transition-state theory on ωB97M-V//r²SCAN+rVV10 gives the reaction H2(g) + Cl* → H* + HCl(g) (exchange with a surface group; the two bonds swap partners) at a surface Si atom on Cl-covered Si(001)-2×1 (2.36 nm² cell) (remark: not checked against measurements) a log10(rate/s⁻¹) per free site from the gas at 1 Torr, 400 °C of -11.3, a log10(rate/s⁻¹) per free site from the gas at 1 Torr, 600 °C of -7.7, a log10(rate/s⁻¹) per free site from the gas at 1 Torr, 800 °C of -5.5 and a log10(rate/s⁻¹) per free site from the gas at 1 Torr, 1000 °C of -3.9.
transition-state theory on r²SCAN+rVV10 predicts that the etch step (*O)2SiF2 + PF3(g) → (*O)SiF3 + *OPF2 (PF3 breaking the Si-O back bond; once the site has reacted with 1 HF) on (101) surface of α-cristobalite SiO2 with a single-silanol density of 4.9 nm⁻² (1.63 nm² cell) (remark: this method missed its lab check on barriers) has a log10(r/s⁻¹) for barrier crossing per vacant site from the gas at 1 Torr and 25 °C of -27.4, a log10(r/s⁻¹) for barrier crossing per vacant site from the gas at 1 Torr and 250 °C of -15.6, a log10(r/s⁻¹) for barrier crossing per vacant site from the gas at 1 Torr and 600 °C of -9.2, a log10 k (k in s⁻¹, reaction from the adsorbed state, 25 °C) of -21.4, a log10 k (k in s⁻¹, reaction from the adsorbed state, 250 °C) of -7.8 and a log10 k (k in s⁻¹, reaction from the adsorbed state, 600 °C) of -0.6.